{"formula": "Ti₂MnF₉", "sg": "P-3m1", "case": "Zr dopant on a Ti site (Zr_Ti), x_Zr = 16.7%", "xc": "DFT-HSE06", "theoretical energy of the lowest unoccupied state relative to the highest occupied state [eV]": 1.865, "net magnetic moment of the simulation cell (spin only) [μB]": 18, "highest spin magnetic moment among all atomic sites [μB]": 4.392}
{"formula": "α-quartz GeO2", "sg": "P3121", "case": "Pt substituting for Ge, 1 in 9", "xc": "AM05", "theoretical energy of the lowest unoccupied state relative to the highest occupied state [eV]": 0.448}
{"formula": "wolframite-type magnesium wolframate", "sg": "P2/c", "case": "Zr dopant on a W site (Zr_W), substituted fraction x = 1/4", "xc": "DSH", "theoretical energy of the lowest unoccupied state relative to the highest occupied state [eV]": 3.694, "net magnetic moment of the simulation cell (spin only) [μB]": 2, "highest spin magnetic moment among all atomic sites [μB]": 0.751}
{"formula": "β1-potassium hexafluorouranate(IV)", "xc": "M11", "theoretical energy of the lowest unoccupied state relative to the highest occupied state [eV]": 9.453, "highest spin magnetic moment among all atomic sites [μB]": 1.975}
{"formula": "SbGaS₂Te", "sg": "Cc", "case": "I dopant on a Te site (I_Te), substituted fraction x = 1/6", "xc": "DFT-HSE06", "theoretical energy of the lowest unoccupied state relative to the highest occupied state [eV]": 0.953, "net magnetic moment of the simulation cell (spin only) [μB]": 1, "highest spin magnetic moment among all atomic sites [μB]": 0.278}
{"formula": "CsCdCl₂Br", "sg": "P4/mmm", "case": "S dopant on a Cl site (S_Cl), substituted fraction x = 1/12", "xc": "DFT-HSE06", "theoretical energy of the lowest unoccupied state relative to the highest occupied state [eV]": 1.958, "net magnetic moment of the simulation cell (spin only) [μB]": 1, "highest spin magnetic moment among all atomic sites [μB]": 0.718}
{"formula": "Mg₃Ga₂Si₃N₈", "sg": "P-4", "case": "neutral vacancy on the Mg sublattice (V_Mg) (site 2 of 2), simulation box of 32 atoms", "xc": "B3PW91", "theoretical energy of the lowest unoccupied state relative to the highest occupied state [eV]": 1.796, "net magnetic moment of the simulation cell (spin only) [μB]": 2, "highest spin magnetic moment among all atomic sites [μB]": 0.342}
{"formula": "InGaAsSb", "sg": "Pmm2", "case": "neutral As-on-Ga antisite defect (As_Ga) (site 1 of 3), simulation box of 24 atoms", "xc": "PBE0", "theoretical energy of the lowest unoccupied state relative to the highest occupied state [eV]": 0.000}
{"formula": "strontium yttrate", "sg": "I4₁/amd", "case": "Na dopant on a Sr site (Na_Sr), substituted fraction x = 1/4", "xc": "DD-r2SCANH", "theoretical energy of the lowest unoccupied state relative to the highest occupied state [eV]": 0.000, "net magnetic moment of the simulation cell (spin only) [μB]": 1, "highest spin magnetic moment among all atomic sites [μB]": 0.119}
{"formula": "Hf3Zr2S8Te2", "case": "Nb substituting for Zr (next to 6 S) in a sheet, 1 in 4", "xc": "DFT-HSE06", "theoretical energy of the lowest unoccupied state relative to the highest occupied state [eV]": 0.000}
{"formula": "ordered Si₀.₅Sn₀.₅", "sg": "P-3m1", "case": "P dopant on a Si site (P_Si) (next to 4 Sn), x_P = 25%", "xc": "DFT-r2SCAN", "theoretical energy of the lowest unoccupied state relative to the highest occupied state [eV]": 0.000}
{"formula": "kesterite MgCu₂SnSe₄", "xc": "CAM-B3LYP+SOC", "theoretical energy of the lowest unoccupied state relative to the highest occupied state [eV]": 3.630}
{"formula": "In6AsSb5", "sg": "C2", "xc": "r2SCAN+rVV10", "theoretical energy of the lowest unoccupied state relative to the highest occupied state [eV]": 0.033}
{"formula": "WMoS₂Te₂", "sg": "R3m", "case": "N dopant on a S site (N_S) (next to 3 Mo), substituted fraction x = 1/8", "xc": "mBEEF", "remark": "doubtful: the moment doesn't fit the electron count, so bands are partly filled on this k-mesh", "theoretical energy of the lowest unoccupied state relative to the highest occupied state [eV]": 0.000}
{"formula": "Cu₂CdSnSTe₃", "sg": "Cm", "case": "Cl dopant on a Te site (Cl_Te) (site 2 of 2), substituted fraction x = 1/12", "xc": "DFT-HSE06", "theoretical energy of the lowest unoccupied state relative to the highest occupied state [eV]": 0.000}
{"formula": "Al₄PAsSb₂", "sg": "R3m", "case": "neutral Al-on-Sb antisite defect (Al_Sb) (site 2 of 2), simulation box of 32 atoms", "xc": "DFT-HSE06", "theoretical energy of the lowest unoccupied state relative to the highest occupied state [eV]": 0.000}
{"formula": "InGa₅Al₂N₈", "sg": "C222", "case": "neutral vacancy on the Ga sublattice (V_Ga) (site 2 of 3), simulation box of 32 atoms", "xc": "DFT (LDA)", "theoretical energy of the lowest unoccupied state relative to the highest occupied state [eV]": 0.212}
{"formula": "In₂Ga₃AlSb₆", "sg": "Pm", "case": "neutral interstitial Sb (Sbᵢ), simulation box of 24 atoms", "xc": "SCAN+rVV10", "theoretical energy of the lowest unoccupied state relative to the highest occupied state [eV]": 0.000}
{"formula": "Ge₇SSe₂Te₄", "sg": "Cm", "case": "neutral Ge-on-Te antisite defect (Ge_Te) (site 4 of 4), simulation box of 42 atoms", "xc": "RS-DDH+SOC", "remark": "doubtful: the k-points may have missed a band edge, or a crossing of bands", "theoretical energy of the lowest unoccupied state relative to the highest occupied state [eV]": 0.138}
{"formula": "K₅F₄Cl", "sg": "R-3m", "case": "Ba dopant on a K site (Ba_K) (site 2 of 3), substituted fraction x = 1/15", "xc": "DFT-HSE06", "theoretical energy of the lowest unoccupied state relative to the highest occupied state [eV]": 0.000}
{"formula": "Mg₂CdZn₅O₈", "sg": "P3m1", "case": "neutral vacancy on the Cd sublattice (V_Cd), simulation box of 64 atoms", "xc": "DFT (LDA)", "theoretical energy of the lowest unoccupied state relative to the highest occupied state [eV]": 0.000}
{"formula": "TaAgS₂", "sg": "P6₃/mmc", "case": "neutral vacancy on the Ag sublattice (V_Ag), simulation box of 32 atoms", "xc": "DFT-HSE06", "theoretical energy of the lowest unoccupied state relative to the highest occupied state [eV]": 0.000}
{"formula": "cadmium(II) selenide", "sg": "R3m", "case": "neutral vacancy on the Cd sublattice (V_Cd) (site 3 of 3), simulation box of 24 atoms", "xc": "DD-RSH-CAM", "theoretical energy of the lowest unoccupied state relative to the highest occupied state [eV]": 0.000, "net magnetic moment of the simulation cell (spin only) [μB]": 1.999, "highest spin magnetic moment among all atomic sites [μB]": 0.324}
{"formula": "LiLuNiSn", "sg": "F-43m", "case": "neutral O interstitial, 32-atom cell", "xc": "DSH+SOC", "theoretical energy of the lowest unoccupied state relative to the highest occupied state [eV]": 0.079}
{"formula": "CdGa₄O₇", "sg": "C2/c", "case": "Hg dopant on a Ga site (Hg_Ga) (site 2 of 2), substituted fraction x = 1/8", "xc": "DD-RSH-CAM", "theoretical energy of the lowest unoccupied state relative to the highest occupied state [eV]": 3.702, "net magnetic moment of the simulation cell (spin only) [μB]": 1, "highest spin magnetic moment among all atomic sites [μB]": 0.704}
{"formula": "ordered Ga₀.₅Al₀.₅As", "sg": "P3m1", "case": "neutral vacancy on the Al sublattice (V_Al) (site 2 of 3), simulation box of 48 atoms", "xc": "PBEsol+D3(BJ)", "theoretical energy of the lowest unoccupied state relative to the highest occupied state [eV]": 0.000}
{"formula": "W2S2SeTe", "sg": "P3m1", "case": "Bi substituting for Te (site 2 of 2), 1 in 6", "xc": "DFT-r2SCAN", "theoretical energy of the lowest unoccupied state relative to the highest occupied state [eV]": 0.000}
{"formula": "In₂Ga₅As₅Sb₂", "sg": "Cm", "case": "Fe dopant on a Ga site (Fe_Ga) (site 5 of 5), substituted fraction x = 1/15", "xc": "HISS", "remark": "doubtful: the moment doesn't fit the electron count, so bands are partly filled on this k-mesh", "theoretical energy of the lowest unoccupied state relative to the highest occupied state [eV]": 0.000, "net magnetic moment of the simulation cell (spin only) [μB]": 4, "highest spin magnetic moment among all atomic sites [μB]": 3.463}
{"formula": "Cs2OsO2F4", "sg": "C2/m", "case": "neutral O vacancy, 36-atom cell", "xc": "SOGGA11-X", "theoretical energy of the lowest unoccupied state relative to the highest occupied state [eV]": 3.750, "net magnetic moment of the simulation cell (spin only) [μB]": 2, "highest spin magnetic moment among all atomic sites [μB]": 1.358}
{"formula": "chalcopyrite CdSnAs2", "sg": "I-42d", "case": "Ag substituting for Sn, 1 in 8", "xc": "mBEEF", "theoretical energy of the lowest unoccupied state relative to the highest occupied state [eV]": 0.000}
{"formula": "Bi₂SbGaTe₆", "case": "isolated sheet", "xc": "HSEsol", "theoretical energy of the lowest unoccupied state relative to the highest occupied state [eV]": 0.588}
{"formula": "In₃AlAs₂Sb₂", "sg": "R3m", "case": "Mg dopant on an In site (Mg_In) (next to 4 Sb), x_Mg = 8.33%", "xc": "r2SCAN+SOC", "theoretical energy of the lowest unoccupied state relative to the highest occupied state [eV]": 0.000}